Calculated properties

C12H14N2S6 (space group P-1); r²SCAN+rVV10; C 2p PDOS per atom integrated over occupied states: 2.7; occupied C 2p band center relative to the valence band maximum: -5.35 eV; H 1s PDOS per atom integrated over occupied states: 0.7; occupied H 1s band center relative to the valence band maximum: -5.16 eV; N 2p PDOS per atom integrated over occupied states: 3.0; occupied N 2p band center relative to the valence band maximum: -6.55 eV